DFT results

- BaIn2F8 (space group C2/m): r2SCAN meta-GGA electronic permittivity by r2SCAN 2.60
- YPd2Zn9 (space group I41/amd), (110) surface: the study of adsorption in HSE06 (starting from r²SCAN's structures) adsorption energy of OH by HSE06 -1.26 eV, adsorption energy of Cl by HSE06 -1.96 eV, adsorption energy of Cl less that of OH by HSE06 -0.699 eV
- sulvanite Cu3NbTe4 (space group P-43m): r²SCAN+rVV10 formation energy -0.10 eV per atom
- ZnBe15Se8S8 (space group Fmm2): r²SCANh volume 16.0 Å³ per atom
- Ca3AgAl3Ge2 (space group P-62m): r²SCAN+rVV10 magnetic moment 0.00 μB per atom
- Mg2Ge3O8 (space group C2/m): HSEsol theoretical least direct gap 5.80 eV, theoretical band gap with spin-orbit coupling 5.49 eV, density 4.99 g/cm³, energy above competing phases 30 meV/atom
- Sr2Ir (space group Fm-3m): r2SCAN meta-GGA formation energy -0.11 eV per atom
- Ca3InSn3 (space group Imm2): r²SCAN+rVV10 mean surface energy of the equilibrium shape 0.64 J/m², flatness of the equilibrium shape 1.142, elongation of the equilibrium shape 1.01, sphericity of the equilibrium shape 0.92, formation energy of a 5 nm particle -0.454 eV per atom
- SD-Li2PO2N: r²SCAN+rVV10 shear modulus 64 GPa, Young's modulus 157 GPa
- Fe5SiB2 (space group I4/mcm), Al_i center: r2SCAN meta-GGA change of the cell's net moment with one Al atom added -1.71 μB
- ScCoSn (101) surface (space group Pnma): r2SCAN meta-GGA (remark: on (101), O next to Sc, H to Co and Sc) barrier to splitting adsorbed H2O in r2SCAN 0.33 eV, transition-state energy for splitting H2O in r2SCAN -0.645 eV
- GeSb2Se4 (space group R3m): HSE06+D3 volume 25.0 Å³ per atom